We ran r2SCAN+rVV10 on the band of the bend of OH bonded to Al and Hf (one mode per cell) at the reacting site after the step Hf-O-H* + AlMe3 → Hf-O-AlMe2* + CH4 (earlier: HfCl4 binds at O-H and loses Cl as HCl, then H2O replaces the grafted group's Cl with OH, releasing HCl (three times)) on alpha-cristobalite SiO2 (101) surface carrying 4.9 × 10¹⁴ single silanols/cm² (cell area 1.6 nm²) (remark: not checked against measurements; the product may have lower forms) and found that its IR intensity per cell from the dynamic dipole normal to the surface is 110 km/mol.